Calculations on Mn(C6H4O2)2(H2O)²⁻ (aq) (distorted trigonal bipyramidal, sextet, ligand bound by 4 phenolic O; ligand, in any protonation state: catecholate) with B3LYP-D4/C-PCM with no outer waters yield a shortest bond length from Mn to the ligand's phenolic O of 2.076 Å, a longest bond length from Mn to the ligand's phenolic O of 2.156 Å and a d(Mn–OH2) of 2.469 Å.